Calculated properties

- rhombohedral KYIn2I6 (R3, no. 146): DFT-PBEsol (remark: doubtful) CBM effective mass 1.56 m0
- orthorhombic Y3BiO7 (Cmcm, no. 63): DFT-r2SCAN CBM effective mass 0.65 m0
- skippenite (Bi2Se2Te) (R-3m): rev-vdW-DF2 CBM effective mass 0.12 m0
- cubic NaBaHgBi (F-43m, no. 216), under biaxial strain of +0.5% in the (111) plane: DFT-HSE06 (remark: doubtful) CBM effective mass 0.39 m0
- cubic ordered Zr0.75Ti0.25O2 (P-43m, no. 215): DFT-HSE06 (remark: doubtful) CBM effective mass 2.49 m0
- α-N (Pa-3, no. 205), uniaxial [110] strain of -2.4%: HSE06+D3(BJ) CBM effective mass 1.51 m0
- HfO3 (Cmcm), +1% biaxial strain in the (010) plane: rev-vdW-DF2 CBM effective mass 1.03 m0
- cubic perovskite BaSnO3: MS2 CBM effective mass 0.18 m0; vs measured: BaSnO3 (cubic perovskite, Pm-3m): electron mass = 0.19 m_e (film, 1.6e+19 carriers per cm³, at or below this carrier density)